With RPA@r2SCAN, we obtain for hexagonal Pd3 Pt1 (P-6m2) a formation energy from the elements of -0.01 eV atom⁻¹.